crystal, system, method, remark, result
R-3m Sb(0001) on F-43m InAs(111)A, -, r2SCAN+rVV10, -, shortest interfacial contact distance 2.99 Å; interface dipole potential -0.07 eV
"a-SiO2/largely crystalline HfO2 with a dipole layer of mixed oxide, 75% Dy plus 25% Rb", -, r2SCAN with HSE06's opening, a learned potential made the glass; 4f levels left out, calculated energy gap of the slab 4.768 eV
4H-SiC covered by amorphous P0.6Mg0.4O1.63N0.18, -, dielectric-dependent PBE0, a learned potential made the glass, calculated insulator bandgap Eg 8.726 eV
monolayer α-In2Se3 (octahedral In down) contacted by NbS2, -, r2SCAN+rVV10, -, rigid work of separation 0.261 J m⁻²; vertical separation dz at the interface 3.274 Å; contact work function 6.300 eV; E_vac(with sheet) − E_vac(without sheet) -1.540 eV
Ir(111) bonded to spinel-type ZnAl2O4(001), -, r2SCAN+rVV10, -, film–substrate separation 1.96 Å
CoAl(110) bonded to ZrO2(001) (baddeleyite type), -, r2SCAN+rVV10, this method failed a lab check: a work of adhesion's change between two substrates, work of separation (WoS) 1.66 J m⁻²; interfacial work of adhesion (bounded above by 2γ of the metal) 1.66 J m⁻²; contact angle θ 112 deg
"largely disordered Mg3Mo deposited on amorphous HfO2, with 4.5 O/nm² at the interface", -, r2SCAN with HSE06 band edges, a learned potential made the glass; doubtful, barrier height ΦBp 4.474 eV
amorphous Ti0.8Hf0.2O2 on 4H-SiC, -, dielectric-dependent PBE0, a learned potential made the glass, calculated insulator bandgap Eg 4.806 eV
Pt(100) (Fm-3m) deposited on TbAs(100) (Fm-3m), -, r2SCAN+rVV10, -, work of interfacial separation 3.12 J m⁻²; shortest interfacial contact distance 2.42 Å; ΔΦ (Pt relative to TbAs) 1.87 eV
KNbO3/PbSnO3 on LaScO3(001), -, a dielectric-dependent hybrid + SOC, -, Ev(KNbO3) - Ev(PbSnO3) -0.368 eV; calculated bandgap of KNbO3 2.785 eV; calculated bandgap of PbSnO3 3.004 eV
interfacial C occupying an Ge-or-Si site in the NiSi0.5Ge0.5(10-1)/Si0.5Ge0.5(111) contact, 1.88×10¹⁴ per cm², r2SCAN, another sort of site lies lower; a nearly equal site gives another shift; an idealized interface; this method failed its lab check, energy on the Ge site in the first atomic layer of NiSi0.5Ge0.5 relative to the main interface site 0.10 eV; energy on the Si site in the first atomic layer of NiSi0.5Ge0.5 relative to the main interface site 0.00 eV; energy difference ΔE (Ni site in the bulk-like region of NiSi0.5Ge0.5 minus main interfacial site) 0.82 eV; energy difference ΔE (Si site in the bulk-like region of NiSi0.5Ge0.5 minus main interfacial site) 1.52 eV; energy difference ΔE (Ge site in the bulk-like region of NiSi0.5Ge0.5 minus main interfacial site) 1.57 eV
"InGaP2(112) (P-4m2) [zincblende (110)]/CuInS2(110) (I-42d), fit 2", -, r2SCAN+rVV10, not checked against measurements, Ev(InGaP2) - Ev(CuInS2) -0.23 eV; Ec(InGaP2) - Ec(CuInS2) 0.80 eV